DFT results

Cd₃Hg₃S₄Se₂ (Cm, monoclinic), uniaxially strained by -1.6% along [100] by PBEsol -> lattice constant a 21.53 Å, lattice constant b 4.239 Å, lattice constant c 6.870 Å, density 6.489 g/cm³, mean distance to the nearest neighbour 2.547 Å, shortest distance from Se to its first shell of neighbours 2.614 Å
GeSi2 (P-3m1) by GFN1-xTB (tight binding) -> volume 22.8 Å³ per atom